Computed values

According to SevenNet-0 (machine-learned potential), orthorhombic Mo2Pd5Ir intermetallic (space group Amm2) (+1.12% [100]/[001] shear strain) has an E(ε) − E(0) of 0.394 meV per atom and a σ_shear of 0.742 GPa.
According to rev-vdW-DF2, cubic MgAuCuSn intermetallic (space group F-43m) has a lowest ω_opt(Γ) (< 0 if imaginary) of 66.59 1/cm.
According to r2SCAN, tetragonal Y3PtNi2 intermetallic (space group P4/mmm) has an average volume per atom of 19.8 Å³/atom.
At the PET-MAD-S 1.6 (machine-learned potential) level, rhombohedral Ta2ZnGa3 intermetallic (space group R-3m) (remark: without LO-TO splitting) shows an ω_max(Γ) of 356 1/cm.
According to r2SCAN, monoclinic Na2Te5 (sodium telluride) (space group C2/m) has a ρ_calc of 4.736 g/cm3, an average nearest-neighbor distance ⟨d_NN⟩ of 2.966 Å, a lattice parameter a of 9.965 Å, a cell parameter along the b axis of 8.788 Å, a length of lattice vector c of 5.906 Å and an angle between the a and c axes of the conventional cell of 112.0 degrees.
According to LDA, rhombohedral Mg2Cd3S4Te (space group R3m) (fixed Mg2Zn3S4Te cell) has a calculated electronic band gap of 0.39 eV.
According to r2SCAN+rVV10, monoclinic CoNi3F4Br4 (space group Cm) (remark: not the ground state) has a ρ_calc of 4.811 g/cm3, an average nearest-neighbor distance ⟨d_NN⟩ of 2.164 Å, a lattice parameter a of 11.24 Å, a cell parameter along the b axis of 6.825 Å, a length of lattice vector c of 6.761 Å and an angle between the a and c axes of the conventional cell of 122.9 degrees.
According to vdW-DF3-opt2, orthorhombic Ga4PAsSb2 (space group Pmm2) has a lowest ω_opt(Γ) (< 0 if imaginary) of 55.19 1/cm.
According to r2SCAN, Pb3Zn2S4Te (space group R3m) has an average volume per atom of 29.8 Å³/atom.
According to r2SCAN, trigonal Zn6S3Se2Te (space group P3m1) (ε_biax = +0.75% in the (0001) plane) has an average volume per atom of 22.3 Å³/atom.
According to HISS, K2CoF2Br2 (space group C2/m) (remark: without LO-TO splitting) has an ω_max(Γ) of 480 1/cm.
At the MACE-MPA-0 (machine-learned potential) level, orthorhombic LiAgSe (lithium silver selenide) (space group Cmme) shows a lowest ω_opt(Γ) (< 0 if imaginary) of 25.61 1/cm.
According to PBEsol, tetragonal AuGaSe2 (gold gallium selenide) (space group P42/m) (ε_biax = +2% in the (110) plane) has an average volume per atom of 29.9 Å³/atom.
At the SevenNet-l3i5 (machine-learned potential) level, monoclinic CdIn2GeSbAs3 (space group Cm) (uniaxially strained by +1.5% along [010]) shows an average volume per atom of 29.8 Å³/atom.
At the r2SCAN level, rhombohedral SnTl2Se2O8 (space group R-3m) shows a CBM effective mass of 0.63 m0.
According to r2SCAN+SOC, tetragonal HfMoNiSi2 (hafnium molybdenum nickel silicide) (space group I-4m2) (fixed HfCoNiSi2 cell) has a DOS near E_F (about ±0.2 eV) of 0.650 states/eV per atom.
In the lab, unstrained Cu2ZnSiTe4 (tetragonal, I-42m) shows a band gap of 1.47 eV. According to r2SCAN, stannite-type Cu2ZnSiTe4 (uniaxially strained by +1.5% along [110]) has a calculated electronic band gap of 0.38 eV.
At the r2SCAN+D3(BJ) level, In2TeS4 (space group C2/m) (-0.75% biaxial strain in the (001) plane) shows a lowest ω_opt(Γ) (< 0 if imaginary) of -54.05 1/cm.
According to SevenNet-0 (machine-learned potential), trigonal Ge5Si2C (space group P3m1) has a lowest ω_opt(Γ) (< 0 if imaginary) of 49.09 1/cm.
According to r2SCAN, orthorhombic MoPAs (space group Cmc21) has a lowest ω_opt(Γ) (< 0 if imaginary) of 148.1 1/cm.
According to MACE-MPA-0+D3(BJ) (machine-learned potential), LiAgIn2Se2S2 (space group C2) has an average volume per atom of 24.8 Å³/atom.
At the HSE06+D3 level, C2F4 (space group P21/c) (at 1 GPa) shows a calculated electronic band gap of 6.64 eV.
According to LDA, CaNaSCl (space group R3m) has a directionally averaged hole effective mass (harmonic mean) of 1.195 m0.
According to r2SCAN, monoclinic InAl6P4Sb3 (space group Cm) has an enthalpy of formation of -0.45 eV atom⁻¹.
According to LDA, AgBiF4 (space group P4/mmm) has an elastic stiffness c33 of 121.8 GPa, an elastic stiffness c44 of 19.01 GPa, a polycrystalline Poisson's ratio ν (Hill average) of 0.370, a polycrystalline P-wave velocity of 4.158 km s⁻¹, a transverse acoustic velocity v_T in polycrystalline form of 1.886 km s⁻¹ and a Debye temperature from elastic constants of 261.2 K.
At the MACE-MPA-0 (machine-learned potential) level, NaCaMgInBr6 (space group R3) shows an enthalpy of formation of -1.62 eV atom⁻¹.
At the HSE06 level, MgSnN2 (space group I-42d) shows a CBM effective mass of 0.19 m0.
At the PBEsol level, PbHg3S4 (space group I-42m) shows a Debye temperature from elastic constants of 102.4 K.
At the LDA level, monoclinic Hf2TiSSe5 (space group Cm) (at 3 GPa) shows a calculated electronic band gap of 0.00 eV.
At the r2SCAN level, rhombohedral InGaN2 (indium gallium nitride) (space group R-3m) (ε_biax = +0.8% in the (10-10) plane) shows a lattice parameter a of 3.135 Å, a length of lattice vector c of 15.60 Å, a ρ_calc of 7.919 g/cm3, an average nearest-neighbor distance ⟨d_NN⟩ of 2.174 Å, a smallest first-neighbour distance of indium of 2.306 Å and a first-shell In bond distance (max.) of 2.306 Å.
According to mBJ, BeCd3S4 (space group I-42m) has a calculated min. direct gap of 3.049 eV.
At the PBEsol level, orthorhombic CaAl intermetallic (space group Cmcm) (fixed SrAl cell) shows a calculated electronic band gap of 0.00 eV.